Calculated properties

| crystal | symmetry | case | theory | remark | result |
|---|---|---|---|---|---|
| Al$_{3}$Ru$_{2}$ | No. 139 | vacancy-assisted niobium migration, on Al's site, paired with a vacancy of Al, rich limits set by the pure elements or spontaneous vacancies, ignoring other compounds | RPBE on r²SCAN geometries | the same calculation in r2SCAN missed its lab check; a lower, disordered structure isn't counted; an upper bound; diffusion in real samples may be far faster | activation energy of diffusion with equilibrium vacancies, Ru-rich 2.79 eV; activation energy of diffusion with equilibrium vacancies, Al-rich 3.91 eV |
| bare Cu(100) | - | reaction Ti(NMe2)4 → Ti(NMe2)3* + NMe2* (dissociative adsorption), 1.01 nm² cell | RPBE//r²SCAN+rVV10 | not checked against measurements | E$_{ads}$ before reaction (negative = bound) 1.73 eV; E(product) − E(separated reactants) 2.11 eV; E(product, best site found) − E(separated reactants) 1.47 eV |
| dissociation of adsorbed ZrBr into adsorbed Zr and Br on Si-terminated ZrSi$_{2}$(021), lattice axes ordered c < a < b | - | - | rev-vdW-DF2 | this method missed its lab check | activation barrier relative to the adsorbed reactant 1.10 eV |
| clean TiN(100) surface | - | ordered monolayer of the phosphonic acid C6H2F5O3P (R-PO(OH)2 → RPO3H* + ½ H2, R = pentafluorophenyl), 3.74 molecules per nm², 2 per cell | r²SCAN+rVV10 on rev-vdW-DF2 geometries | not checked against measurements | SAM formation energy per molecule vs the unfunctionalized surface and gas-phase precursor (negative if exothermic) -3.89 eV; Φ$_{bare}$ 2.80 eV |
| clean W(110) | - | gain peak (mostly the C-H stretch of CH3 bonded to Si and W) in the infrared difference spectrum (after less before, reacting groups only, field normal to the surface, 20 cm-1 line width) of the step SiMe3(NMe2) → SiMe3* + NMe2*, 1.1 nm² cell | r²SCAN+rVV10 | not checked against measurements; the product may have lower forms | IR band strength gained per cell, quoted for a single line with the same peak height 12 km/mol |
| Ge | Fd-3m | cleavage through a sheet of Sn on Ge sites in the (111) plane, 1.79 Sn per nm² or 1 per 4 primitive cells of the plane, neutral cell, cut between atomic planes 2.46 Å apart | PBEsol on rescaled r²SCAN geometries | not checked against measurements; less certain, as the guest may lift the face's reconstruction | change in relaxed cleavage energy per tin atom (energy of segregation from the crystal to the cleaved surface, negative means embrittlement) -0.38 eV; relative change in relaxed W$_{sep}$ vs. the pure crystal -5.2 %; relaxed work of separation W$_{sep}$ (both surfaces combined) 2.02 J/m2 |
| amorphous In-Ga-Zn-O (In:Ga:Zn = 3:1:1) | - | Zn atom (neighbours O at 1.89, 1.95 and 1.99 Å; H at 1.76 Å; nearest metal Zn at 2.77 Å; 1.76 Å from the defect) at an O vacancy with one H 3.6 Å away (charge -1; as H on metal; the missing O was bonded to 2 In and 1 Zn; the metals nearest to the vacant site are In at 1.6 Å, In at 2.1 Å, In at 2.2 Å, Zn at 2.6 Å and Zn at 3.1 Å) | r2SCAN meta-GGA | not checked against measurements; a learned potential made the glass; it may ionize in a larger cell; metals trap two of the electrons, and in HSE06 such forms are almost never as stable as charge +1; without the cell's charged background, about 0.2 eV higher per unit of positive charge; with the core hole its sign may differ | Zn 1s XPS binding energy shift (initial-state approximation) referenced to the mean of all Zn sites in the defect-free film 1.11 eV; initial-state Zn 1s core-level binding energy shift relative to the same atom in the defect-free structure 0.94 eV |
| HfO2 | Pca21 | Ta on Hf's site next to Zr on Hf's site, charge -1, spin 1, about C1 symmetry, nucleus: Hf with 7 O at 2.05 to 2.23 Å, 3.42 Å from the atom with the most spin | DD-PBE0 on HSE06 geometries | hardly checked against measurements for such a metal; the electron may be partly the host's own; the isotropic part lacks core polarization | ¹⁷⁷Hf isotropic hyperfine parameter a$_{iso}$ 9.30 MHz; ¹⁷⁷Hf anisotropic hyperfine parameter b (A∥ = a + 2b) 0.22 MHz |
| 2H-WSe2 (P63/mmc) with Cl on 6.25% of the Se sites (2.0×10²¹ cm⁻³) | - | bulk layered crystal, periodic array of neutral dopants, at the undoped r2SCAN+rVV10 lattice, no spin-orbit coupling | HSE06 on r²SCAN+rVV10 geometries | not checked against measurements | energy of the lowest split conduction-band-edge level in the doped crystal relative to the undoped edge -0.499 eV; spectral weight of the lowest CBM-derived level 20 %; dopant-induced shift of the second-lowest CBM sublevel -0.205 eV; spectral weight of the second-lowest sublevel of the split CBM 44 %; shift ΔE of the third-lowest CBM-derived level upon doping -0.106 eV; spectral weight of the third-lowest split conduction-band-edge level 17 % |
| rutile TiO$_{2}$ | No. 136 | Al$_\text{Ti}$-F$_\text{O}$ associate, charge -1, spin 1/2, about C1 symmetry, nucleus: Al with 5 O at 1.87 to 1.95 Å and 1 F at 1.91 Å, part of the defect, 3.48 Å from the atom with the most spin | DD-PBE0 on HSE06 geometries | the isotropic part lacks core polarization | ²⁷Al isotropic hyperfine coupling constant 0.07 MHz; ²⁷Al anisotropic hyperfine constant b (A∥ = a + 2b) 0.31 MHz |
| bare Ru(0001) | - | band of the antisymmetric C-H stretch of CH3 bonded to N (10 modes per cell) at the reacting site after the step Ti(NMe2)4 → Ti(NMe2)3* + NMe2*, 1.0 nm² cell | DFT (PBEsol) | the product may have lower forms | d$_{avg}$ of the bonds involved in the stretching mode 1.111 Å |
| gaseous InMeEt | - | name: ethyl(methyl)indium | binary-encounter-Bethe (BEB) theory on G0W0 levels//ωB97X-D3(BJ) | not checked against measurements | total cross section for ionization by electron impact at 50 eV 14.1 Å²; total cross section for ionization by electron impact at 70 eV 14.6 Å²; total cross section for ionization by electron impact at 100 eV 14.1 Å²; total cross section for ionization by electron impact at 200 eV 11.2 Å²; total cross section for ionization by electron impact at 500 eV 6.63 Å²; total cross section for ionization by electron impact at 1000 eV 4.05 Å² |